DFT results

Q: What does RPBE on rescaled r²SCAN geometries give for a substrate-free layer, 1.17 nm thick, parallel to the (001) plane of tetragonal MoSi2 in I4/mmm (9 atomic planes, both surfaces ending in Si 1.29 Å above the adjacent Mo plane as cut, ordered N overlayer adsorbed on the upper surface at a coverage of 9.7 atoms nm⁻²) (remark: not checked against measurements)?
A: The [E(slab + n N) − E(slab) − (n/2) E(N2)]/n without ZPE is -0.18 eV.